Q: What does r2SCAN give for tetragonal LuIr4B4 (lutetium iridium boride) [I41/acd]?
A: The calculated density is 15.49 g/cm3, the ΔE vs. competing phases is 65 meV/atom, the cohesive energy of the solid is 6.91 eV per atom and the DOS at E_F is 0.36 per eV per atom.

Task: estimate the r2SCAN result for monoclinic Li2Mg3F8 (lithium magnesium fluoride) [C2/m].
Answer: calculated density 2.97 g/cm3 and cohesive energy of the solid 4.77 eV per atom

Task: estimate the r2SCAN result for tetragonal Rb4ThO4 (rubidium thorium oxide) [P-421c].
Answer: calculated density 4.94 g/cm3, ΔE vs. competing phases 83 meV/atom and cohesive energy of the solid 4.36 eV per atom

Q: What does PBE give for tetragonal CsRhGe (cesium rhodium germanide) [P4/nmm]?
A: The calculated density is 4.60 g/cm3, the ΔE vs. competing phases is -25 meV/atom, the cohesive energy of the solid is 3.77 eV per atom and the DOS at E_F is 0.37 per eV per atom.

Q: What does r2SCAN give for PdP2Br2 [P21/c]?
A: The calculated density is 4.13 g/cm3, the ΔE vs. competing phases is 4 meV/atom and the cohesive energy of the solid is 3.17 eV per atom.

Task: estimate the r²SCAN+rVV10 result for rhombohedral AlTeI [R-3m].
Answer: calculated density 4.41 g/cm3 and cohesive energy of the solid 3.21 eV per atom

Q: What does r²SCAN+rVV10 give for tetragonal ThZrSb (thorium zirconium antimonide) [I4/mmm]?
A: The calculated density is 9.18 g/cm3, the ΔE vs. competing phases is -48 meV/atom, the cohesive energy of the solid is 5.84 eV per atom and the DOS at E_F is 0.72 per eV per atom.

Task: estimate the r²SCAN+rVV10 result for cubic Sr3SnSe4 (strontium tin selenide) [I4132].
Answer: calculated density 4.87 g/cm3, ΔE vs. competing phases 36 meV/atom and cohesive energy of the solid 4.39 eV per atom

Task: estimate the r2SCAN result for cubic TlZnF3 (thallium zinc fluoride) [Pm-3m].
Answer: calculated density 7.75 g/cm3, ΔE vs. competing phases -8 meV/atom and cohesive energy of the solid 3.59 eV per atom

Q: What does r2SCAN give for rhombohedral ZrTaC2 (zirconium tantalum carbide) [R-3m]?
A: The calculated density is 10.26 g/cm3, the ΔE vs. competing phases is -18 meV/atom, the cohesive energy of the solid is 8.12 eV per atom and the DOS at E_F is 0.27 per eV per atom.

Q: What does r²SCAN+rVV10 give for triclinic BiRu2Mo4Se8 (bismuth ruthenium molybdenum selenide) [P-1]?
A: The calculated density is 7.62 g/cm3, the ΔE vs. competing phases is 125 meV/atom, the cohesive energy of the solid is 4.59 eV per atom and the DOS at E_F is 0.46 per eV per atom.

Q: What does r2SCAN give for trigonal NaZr2Cd2C (sodium zirconium cadmium carbide) [P-3m1]?
A: The calculated density is 5.89 g/cm3, the ΔE vs. competing phases is 52 meV/atom, the cohesive energy of the solid is 4.12 eV per atom and the DOS at E_F is 0.61 per eV per atom.

Q: What does r²SCAN+rVV10 give for vacancy-ordered double perovskite ZrRb2I6?
A: The calculated density is 4.48 g/cm3, the ΔE vs. competing phases is 9 meV/atom and the cohesive energy of the solid is 3.21 eV per atom.

Task: estimate the r²SCAN+rVV10 result for monoclinic Ce4H7N7 [Pm] (non-spin-polarized).
Answer: calculated density 5.63 g/cm3 and cohesive energy of the solid 4.71 eV per atom

Task: estimate the PBE result for orthorhombic intermetallic Sr2Pt2Zn [Immm].
Answer: calculated density 8.75 g/cm3, cohesive energy of the solid 3.86 eV per atom and DOS at E_F 0.45 per eV per atom

Task: estimate the r2SCAN result for trigonal LuCu2InO4 (lutetium copper indium oxide) [P-3m1].
Answer: calculated density 7.09 g/cm3, ΔE vs. competing phases 31 meV/atom and cohesive energy of the solid 5.18 eV per atom

Q: What does r2SCAN give for trigonal ScCu2TlP2 (scandium copper thallium phosphide) [P-3m1]?
A: The calculated density is 6.56 g/cm3, the cohesive energy of the solid is 4.05 eV per atom and the DOS at E_F is 0.181 per eV per atom.

Task: estimate the r²SCAN+rVV10 result for cubic CsFeC3N3 [Fm-3m].
Answer: calculated density 3.25 g/cm3 and cohesive energy of the solid 5.60 eV per atom

Q: What does r2SCAN give for rhombohedral Ca2TeS [R-3m]?
A: The calculated density is 3.62 g/cm3, the ΔE vs. competing phases is 53 meV/atom and the cohesive energy of the solid is 4.49 eV per atom.

Task: estimate the r2SCAN result for tetragonal BaLa2Cu2O6 (barium lanthanum copper oxide) [I4/mmm].
Answer: calculated density 6.88 g/cm3, ΔE vs. competing phases 22 meV/atom and cohesive energy of the solid 5.64 eV per atom

Task: estimate the r²SCAN+rVV10 result for cubic Na3OI [Pm-3m].
Answer: calculated density 3.52 g/cm3, ΔE vs. competing phases -3 meV/atom and cohesive energy of the solid 2.98 eV per atom

Task: estimate the r2SCAN result for tetragonal Sc2Ir5BeB2 (scandium iridium beryllium boride) [P4/mbm].
Answer: calculated density 14.16 g/cm3, ΔE vs. competing phases -51 meV/atom, cohesive energy of the solid 6.87 eV per atom and DOS at E_F 0.30 per eV per atom

Task: estimate the r²SCAN+rVV10 result for dolomite-type barium titanium borate.
Answer: calculated density 4.24 g/cm3, ΔE vs. competing phases 8 meV/atom and cohesive energy of the solid 6.78 eV per atom

Q: What does r2SCAN give for triclinic Ta2Ti5C2N6 [P-1]?
A: The calculated density is 7.55 g/cm3, the ΔE vs. competing phases is 67 meV/atom, the cohesive energy of the solid is 7.05 eV per atom and the DOS at E_F is 0.23 per eV per atom.